Computed values

When AlSiSr in No. 194 is calculated with anisotropic Eliashberg theory in PBEsol, the critical temperature within the anisotropic Migdal–Eliashberg formalism is 3.0 K. Experiment gives AlSiSr (phase not stated) a superconducting temperature of 5.1 K.
We ran DFT (r2SCAN) on AlAu₄ in No. 198 and found that its mass density is 15.93 g/cc, its formation energy ΔEcp relative to the most competing phases is -12 meV/atom, its E_coh is 3.67 eV/atom and its DOS at EF is 0.28 per eV per atom. Experiment gives AlAu4 (cubic) a density of 16.38 g/cm³ (X-ray density from lattice constant).
When LiP₂Sn₂ in No. 166 is calculated with r²SCAN+rVV10, the mass density is 4.69 g/cc, the formation energy ΔEcp relative to the most competing phases is -2 meV/atom, the E_coh is 3.41 eV/atom and the DOS at EF is 0.25 per eV per atom.
When Br₆NaRb₂Tl in No. 225 is calculated with r²SCAN+rVV10, averaged at 300 K, the avg. mh* is 1.84 mₑ.
When sellaite (magnesium fluoride) is calculated with DFT (r2SCAN), the formation energy from the elements is -3.8 eV/atom. As measured, MgF2 (P42/mnm) has a formation enthalpy of -1102 kJ/mol, or -3.807 eV/atom (sellaite, 298 K).
When Al₄As₂O₉ in No. 165 is calculated with DFT (r2SCAN), the electron DOS mass is 5.92 mₑ, the m*e along the lightest axis is 1.84 mₑ, the energy separation to the next conduction band at the CBM is 0.01 eV, the hole density-of-states effective mass is 1.92 mₑ, the hole effective mass in the lightest direction is 1.45 mₑ and the highest hole effective mass in any crystal direction is 2.42 mₑ.
When LiCaSc2C4 in Immm is calculated with DFT (r2SCAN), the mass density is 3.01 g/cc, the formation energy ΔEcp relative to the most competing phases is 124 meV/atom, the E_coh is 5.55 eV/atom and the DOS at EF is 0.41 per eV per atom.
When S₄ScZr₂ in No. 10 is calculated with DFT (r2SCAN), the net magnetization is 0.0 Bohr magnetons per atom.